Computed values

With HSE06 on r2SCAN geometries, we obtain for an O atom (bonded to 2 In and 1 Zn; 3.71 Å from the defect) at an O vacancy holding one H (charge +1; as H on metal; the missing O was bonded to 2 In and 1 Zn; nearest metals In at 2.0 Å, In at 2.2 Å, Zn at 2.6 Å, Ga at 3.4 Å and Ga at 3.6 Å) in InGaZnO₄ (amorphous) (remark: such values missed their lab check; a learned potential made the glass; includes a lasting rearrangement of the glass) a ¹⁷O quadrupole coupling C_Q (eQV_zz/h) of 5.27 MHz. With r2SCAN+rVV10, we obtain for the reaction O-SiHMe2* + H2O → O-SiMe2(OH)* + H2 (co-reactant's ligand exchange; following O-H* + SiH2Me2 → O-SiHMe2* + H2; the grafted Si is bonded to one O of the surface) on amorphous SiO₂ with a surface OH concentration of 4.1 per nm² (1.45 nm² surface cell) (remark: one patch of a glass that a learned potential made) a Bader net atomic charge on the reacting Si atom, transition state of 3.07 e. With transition-state theory on rev-vdW-DF2//r2SCAN+rVV10, we obtain for the reaction [C4H7O]* + Hf(MeCp)2Me(OMe) → Me* + [C4H7O]Hf(MeCp)2(OMe)* (Hf(MeCp)2Me(OMe) = methoxo(methyl)bis(methylcyclopentadienyl)hafnium) at a full inhibitor layer of butanal (bound by butanal → C4H7O* + ½ H2; 3.8 per nm²) on bare Ru(0001) surface (surface cell area 1.57 nm², p = 10 Pa) (remark: not checked against measurements; an unconfirmed saddle; with estimated vibrations) an Arrhenius activation energy for reaction from the adsorbed state (250 °C) of 1.39 eV, a log10 of the first-order rate constant for reaction of the adsorbed species, in s⁻¹, at 250 °C of -2.9 and a log10 of the forward rate per site in s⁻¹ at 250 °C, ignoring the reverse reaction of -11.9. Calculations on the reaction Hf(NEtMe)4 → HfC12H32N4(H)* (in which the surface's O-H bond parts, with what it took from the surface in brackets; Hf(NEtMe)4 = tetrakis(ethylmethylamido)hafnium) at a full inhibitor layer of acetylacetone (enol) (bound by Hacac + OH* → C5H7O2* + H2O; 3.3 per nm²) on OH-terminated amorphous HfO₂ (6.7 OH nm⁻²) (1.19 nm² supercell) with optB88-vdW//r2SCAN+rVV10 (remark: not checked against measurements; crowded by its periodic images; one patch of a glass that a learned potential made) yield an ETS − EIS, with the adsorbed state as initial state (IS) of 1.45 eV.